Calculated properties

PS4Sr (P-1, no. 2) by PET-MAD-S 1.6 (machine-learned potential) => ΔEf -1.10 eV/atom
AsAuO3 (C2/m, no. 12) by HSE06 (remark: doubtful: it includes the strain energy of another functional's geometry) => ΔEf -0.74 eV/atom
Al2Cu5Si (I4/mmm, no. 139) by LDA (remark: doubtful: it includes the strain energy of another functional's geometry) => ΔEf -0.11 eV/atom
InS2Sb3Te4 (Pm, no. 6) by r²SCAN+D3(BJ) => ΔEf -0.23 eV/atom
TiNbAl (P63/mmc) by r²SCAN+rVV10 (remark: doubtful: it includes the strain energy of another functional's geometry) => ΔEf -0.38 eV/atom
Zr3CoAl3Sn2 (P-62m) by r²SCAN+rVV10 (remark: doubtful: it includes the strain energy of another functional's geometry) => ΔEf -0.53 eV/atom
Ag2Ga2GeO6 (C2/m, no. 12) by WC => ΔEf -1.35 eV/atom
B8Co4FeV (C2/m, no. 12) by r²SCAN => ΔEf -0.34 eV/atom